DFT results

At the MACE-MPA-0 (machine-learned potential) level, W7Ni (I4/mmm) shows a volume of 15.5 Å³ per atom.

According to r2SCAN meta-GGA, FeScSrBaO6 (F-43m) (remark: not the ground state) has a volume of 12.3 Å³ per atom.

At the DFT (PBEsol) level, Ni5PdFe4Mn2 (Pmm2) shows a volume of 11.2 Å³ per atom.

According to HSE06 hybrid DFT, InPdNiSrSi (Pma2) has a volume of 19.5 Å³ per atom.